Simulation summary

When a free-standing (-111) film of 2 cation layers cut from monoclinic (P21/c) Hf0.5Zr0.5O2 (Hf and Zr in alternate planes, bare) is calculated with one-shot HSE06 on r2SCAN+rVV10 orbitals and geometries (remark: not checked against measurements; the k-mesh can miss a band edge), the electron affinity (EA) from the bulk conduction band minimum, higher-vacuum-level face is 2.34 eV and the EA (bulk band edge, lower-vacuum-level surface) is 2.28 eV.
We ran scalar-relativistic r2SCAN on a pair of neutral Rb and Cd atoms in vacuum (lowest-lying electronic state obtained) and found that its highest occupied orbital eigenvalue εH at 0.7 Å is -2.90 eV, its highest occupied orbital eigenvalue εH at 0.8 Å is -2.74 eV, its highest occupied orbital eigenvalue εH at 0.9 Å is -2.60 eV, its highest occupied orbital eigenvalue εH at 1 Å is -2.61 eV, its highest occupied orbital eigenvalue εH at 1.1 Å is -2.63 eV and its highest occupied orbital eigenvalue εH at 1.2 Å is -2.63 eV.
When the reaction H2 → H* + H* on TiN(111), with a full layer of O in the places of the next N, and H on one O in three (0.93 nm² cell, gas at 10 Pa) is calculated with transition-state theory on rev-vdW-DF2//r2SCAN+rVV10 (remark: r2SCAN+rVV10 missed its lab check on barriers; the product can fall back, so it assumes a further step that takes 1 s; with estimated vibrations), the lg(r_net / s⁻¹) per site, competing pathways excluded, T = 150 °C is -28.4, the lg(r_net / s⁻¹) per site, competing pathways excluded, T = 250 °C is -22.4, the lg(r_net / s⁻¹) per site, competing pathways excluded, T = 350 °C is -20.0 and the lg(r_net / s⁻¹) per site, competing pathways excluded, T = 450 °C is -18.7.
When wurtzite AlN with Mg on 8.33% of the cation sites and Hf on 8.33% of the cation sites ((0001) film at +3% biaxial strain, one quasi-random Al40Mg4Hf4N48 cell, single domain) is calculated with DFT (LDA) (remark: not checked against measurements), the stiffness coefficient C11 is 309 GPa, the stiffness coefficient C12 is 114 GPa, the stiffness coefficient C13 is 121 GPa, the stiffness coefficient C33 is 193 GPa and the stiffness coefficient C44 is 120 GPa.
When a H interstitial defect adjacent to a F interstitial defect in monoclinic HfO2 (net spin moment: 1 μB for charge -1, 0 μB for charge -2, metastable defect configuration for charge -1) is calculated with DD-r2SCAN (remark: one charge is never the lowest (negative U); the pair isn't bound at some charges; the host also self-traps holes; such values missed their lab check), the luminescence band width at 0 K for capture of a hole by the defect with charge -2 is 0.57 eV.
When TiP2 (space group Pnma) (r2SCAN-optimized geometry with lattice parameters b < a < c) is calculated with r2SCAN + Boltzmann transport with a constant mean free path (remark: this method missed its lab check; so anisotropic that a polycrystal's value can lie far from the mean), the weak-field ordinary Hall coefficient at 295 K with the magnetic field along the a axis is 0.517 ×10⁻¹⁰ m³/C, the ordinary RH at 295 K (H ∥ b, low-field limit, negative if electron-like) is -23.7 ×10⁻¹⁰ m³/C, the normal Hall coefficient at 295 K in a weak magnetic field parallel to c (negative for n-type conduction) is -13.7 ×10⁻¹⁰ m³/C and the ordinary RH at 295 K (low-field limit, directional average, negative if electron-like) is -12.3 ×10⁻¹⁰ m³/C.
We ran DFT-r2SCAN on one Co interstitial in organosilicate glass (SiCOH) with one CH3 per Si (charge state 0, averaged over the lowest-energy site in each cell) (remark: this method missed its lab check; the glass is a bond-switching model) and found that its minimum interatomic distance to Co is 1.54 Å.
When Sb on Sc's site in ScAl7N8 (space group Cm) (an ordered alloy) is calculated with DD-RSH-CAM (remark: a further charge may be stable), the maximum stable charge state, q_max is 2 e and the lowest stable charge state q is -2 e.
We ran LAK on r2SCAN geometries on a Ga atom (bonded to 4 O; 3.44 Å from the defect) at an O vacancy holding one H (charge -1; as H on metal; the missing O was bonded to 2 In and 2 Zn; nearest metals Zn at 1.9 Å, In at 2.0 Å, In at 2.5 Å, Zn at 2.8 Å and In at 3.5 Å) in amorphous InGaZnO4 (cooled at 270 K/ps) (remark: such values missed their lab check; a learned potential made the glass; metals trap two of the electrons, and in HSE06 such forms are almost never as stable as charge +1; includes a lasting rearrangement of the glass) and found that its nuclear quadrupole coupling constant C_Q of ⁷¹Ga is -12.2 MHz.
We ran PBE0-D3(BJ)//ωB97X-D3(BJ) on the reaction C2H3(g) + e⁻ → C2H2(g) + H⁻(g) (parent molecule: vinyl radical) (remark: not checked against measurements) and found that its thermochemical threshold Eth(0 K) is 1.13 eV.
We ran transition-state theory on optB88-vdW//r2SCAN+rVV10 on Mo(C6H6)2 adsorbed on a full inhibitor layer of (dimethylamino)trimethylsilane (bound by SiMe3(NMe2) → SiC5H14N* + ½ H2; 2.0 per nm²), less one molecule per cell, on bare Mo(110) surface (cell footprint 1.54 nm², gas pressure set to 10 Pa) (remark: not checked against measurements; a structure isn't fully relaxed; with estimated vibrations) and found that its log10(θ) at adsorption-desorption equilibrium for the intact molecule, 250 °C, reactions ignored is 0.0.
When F-substituted α-quartz SiO2(0001) (1.4 O nm⁻² removed from the clean siloxane surface, 2 F added per O removed) (1.44 nm² supercell) is calculated with r2SCAN+rVV10, the Bader charge state (average net charge) of newly added F attached to 1 Si is -0.87 e and the ⟨d(F–Si)⟩ for added F bonded to 1 Si is 1.570 Å.